Calculated properties

At the PBEsol level, the (100) surface plane of orthorhombic TaMo₂ (Fmmm, orthorhombic) (4.8 Å thin film) shows an average nearest-neighbor distance of 2.515 Å, a slab thickness d between the centres of the outermost atoms of 2.978 Å and a minimum atomic pair distance r_min of 2.456 Å.
According to PBEsol, the (110) surface plane of tetragonal MgZnO₂ (P4/mmm, tetragonal) (8.5 Å thin film) has an average nearest-neighbor distance of 2.110 Å, a slab thickness d between the centres of the outermost atoms of 6.486 Å and a minimum atomic pair distance r_min of 2.094 Å.
According to PBEsol, a sheet of W3Te2S4 has an average nearest-neighbor distance of 2.468 Å, a vertical height h between the lowest and highest atoms of 3.901 Å, a unit-cell edge length a of 5.608 Å, an average bond length from Te to its 3 closest atoms of 2.713 Å and an average bond length from S to its 3 closest atoms of 2.399 Å.
At the PBEsol level, the (11-20) surface of B2NP (P3m1) (7.2 Å film) shows an average nearest-neighbor distance of 1.623 Å, a slab thickness d between the centres of the outermost atoms of 6.527 Å and a minimum atomic pair distance r_min of 1.442 Å.
According to PBE+D3(BJ), an atomically thin sheet of monoclinic MoSeTe (P2₁/m, monoclinic) (thickness of 2 layers) has an average nearest-neighbor distance of 2.605 Å, a vertical height h between the lowest and highest atoms of 10.29 Å and a mean spacing of neighbouring layers of 6.565 Å.
According to PBE, the (001) surface plane of monoclinic NiCdSb₄ (P2₁/c, monoclinic) (9.9 Å thin film) has an average nearest-neighbor distance of 2.642 Å, a slab thickness d between the centres of the outermost atoms of 7.651 Å and a minimum atomic pair distance r_min of 2.541 Å.
At the LDA level, the (112̄0) surface plane of rhombohedral CoNiSi₄ (R3̄m, rhombohedral) (7.5 Å thin film) shows an average nearest-neighbor distance of 2.285 Å, a slab thickness d between the centres of the outermost atoms of 5.699 Å and a minimum atomic pair distance r_min of 2.253 Å.
According to PBEsol, the (100) surface of InGaAl2N4 (I-4) (6.8 Å film) has an average nearest-neighbor distance of 1.858 Å, a slab thickness d between the centres of the outermost atoms of 6.006 Å and a minimum atomic pair distance r_min of 1.464 Å.
According to PBE, the (010) surface plane of ferroelectric orthorhombic HfO₂ (10.1 Å thin film) has an average nearest-neighbor distance of 2.057 Å, a slab thickness d between the centres of the outermost atoms of 9.293 Å and a minimum atomic pair distance r_min of 1.961 Å.
According to PBEsol, the (001) surface plane of triclinic Fe₂SbAsS₂ (P1̄, triclinic) (10.8 Å thin film) (remark: doubtful) has an average nearest-neighbor distance of 2.227 Å, a slab thickness d between the centres of the outermost atoms of 9.358 Å and a minimum atomic pair distance r_min of 2.089 Å.
At the PBEsol level, rhombohedral Na₂TaNbO₆ (R3m, rhombohedral) (remark: doubtful) shows an average nearest-neighbor distance of 2.040 Å.
At the PBE level, the (010) surface of Hg3Se2Te (Imm2) (13.6 Å film) shows an average nearest-neighbor distance of 2.683 Å, a slab thickness d between the centres of the outermost atoms of 11.80 Å and a minimum atomic pair distance r_min of 2.640 Å.
According to PBEsol, the (100) surface of FeCoNi (C2/m) (18.1 Å film) has an average nearest-neighbor distance of 2.448 Å, a slab thickness d between the centres of the outermost atoms of 16.12 Å and a minimum atomic pair distance r_min of 2.435 Å.
At the LDA level, the (101̄1) surface plane of akimotoite (MgSiO₃) (R3̄, rhombohedral) (11.7 Å thin film) shows an average nearest-neighbor distance of 1.769 Å, a slab thickness d between the centres of the outermost atoms of 11.22 Å and a minimum atomic pair distance r_min of 1.614 Å.
At the PBE level, the (110) surface plane of antifluorite Li₂S (4.0 Å thin film) shows an average nearest-neighbor distance of 2.370 Å, a slab thickness d between the centres of the outermost atoms of 1.774 Å and a minimum atomic pair distance r_min of 2.370 Å.
At the PBEsol level, the (110) surface plane of bcc Au (9.2 Å thin film) shows an average nearest-neighbor distance of 2.806 Å, a slab thickness d between the centres of the outermost atoms of 6.873 Å and a minimum atomic pair distance r_min of 2.803 Å.
According to PBE+D3(BJ), an atomically thin sheet of monoclinic Bi₂Sb₂STeSe₄ (Pm, monoclinic) (thickness of 2 layers) has an average nearest-neighbor distance of 2.830 Å, a vertical height h between the lowest and highest atoms of 16.79 Å and a mean spacing of neighbouring layers of 9.618 Å.
According to PBEsol, the (100) surface plane of orthorhombic In₃PAs₂ (Imm2, orthorhombic) (6.4 Å thin film) has an average nearest-neighbor distance of 2.568 Å, a slab thickness d between the centres of the outermost atoms of 4.807 Å and a minimum atomic pair distance r_min of 2.515 Å.
At the PBEsol level, the (112̄0) surface plane of trigonal TaVC (P3m1, trigonal) (4.5 Å thin film) shows an average nearest-neighbor distance of 2.012 Å, a slab thickness d between the centres of the outermost atoms of 3.004 Å and a minimum atomic pair distance r_min of 1.951 Å.
According to PBEsol, the (100) surface plane of tetragonal BaSrRuO₄ (I4mm, tetragonal) (3.9 Å thin film) has an average nearest-neighbor distance of 2.114 Å, a slab thickness d between the centres of the outermost atoms of 2.748 Å and a minimum atomic pair distance r_min of 1.922 Å.
At the PBE level, the (110) surface of CaGa2C2 (P2/m) (7.7 Å film) shows an average nearest-neighbor distance of 2.074 Å, a slab thickness d between the centres of the outermost atoms of 5.053 Å and a minimum atomic pair distance r_min of 1.918 Å.
According to LDA, the (110) surface of RbBr (Pm-3m) (5.6 Å film) has an average nearest-neighbor distance of 3.379 Å, a slab thickness d between the centres of the outermost atoms of 2.815 Å and a minimum atomic pair distance r_min of 3.379 Å.
According to r2SCAN, the (001) surface plane of orthorhombic TiCu₂ (Cmcm, orthorhombic) (4.4 Å thin film) has an average nearest-neighbor distance of 2.510 Å, a slab thickness d between the centres of the outermost atoms of 2.246 Å and a minimum atomic pair distance r_min of 2.492 Å.
At the PBEsol level, the (11-20) surface of 1T-RhTe2 (P-3m1) (9.8 Å film) shows an average nearest-neighbor distance of 2.561 Å, a slab thickness d between the centres of the outermost atoms of 7.688 Å and a minimum atomic pair distance r_min of 2.520 Å.
According to PBEsol, the (112̄0) surface plane of rhombohedral Li₂NbBiO₆ (R3̄, rhombohedral) (5.2 Å thin film) has an average nearest-neighbor distance of 1.940 Å, a slab thickness d between the centres of the outermost atoms of 4.720 Å and a minimum atomic pair distance r_min of 1.762 Å.
At the PBE level, the (110) surface plane of C1b MnPtSb (8.8 Å thin film) shows an average nearest-neighbor distance of 2.625 Å, a slab thickness d between the centres of the outermost atoms of 6.998 Å and a minimum atomic pair distance r_min of 2.529 Å.
At the PBEsol level, the (112̄0) surface plane of trigonal CaCuAlSb₂ (P3m1, trigonal) (4.4 Å thin film) shows an average nearest-neighbor distance of 2.660 Å, a slab thickness d between the centres of the outermost atoms of 2.880 Å and a minimum atomic pair distance r_min of 2.505 Å.
At the PBEsol level, a (010)-oriented film of NiSi (ca. 10 Å thick, outermost nickel exchanged for cobalt) shows an average nearest-neighbor distance of 2.293 Å, a vertical height h between the lowest and highest atoms of 7.999 Å and a shortest interatomic distance between a substituted site and the remainder of the film of 2.227 Å.
According to PBEsol, the (0001) surface plane of hexagonal Pt₂Sn₃ (P6₃/mmc, hexagonal) (19.5 Å thin film) has an average nearest-neighbor distance of 2.720 Å, a slab thickness d between the centres of the outermost atoms of 17.58 Å and a minimum atomic pair distance r_min of 2.679 Å.
According to PBE+D3(BJ), an atomically thin sheet of orthorhombic SiP₂ (Pbam, orthorhombic) (thickness of 2 layers) has an average nearest-neighbor distance of 2.259 Å, a vertical height h between the lowest and highest atoms of 12.58 Å and a mean spacing of neighbouring layers of 6.908 Å.
At the PBEsol level, the (101̄0) surface plane of sudburyite (PdSb) (10.6 Å thin film) shows an average nearest-neighbor distance of 2.683 Å, a slab thickness d between the centres of the outermost atoms of 9.037 Å and a minimum atomic pair distance r_min of 2.670 Å.
At the PBE+D3(BJ) level, an atomically thin sheet of monoclinic VSnS₄ (C2/m, monoclinic) (1L) shows an average nearest-neighbor distance of 2.415 Å, a vertical height h between the lowest and highest atoms of 2.895 Å, a unit-cell edge length a of 3.429 Å and a b lattice parameter of 6.223 Å.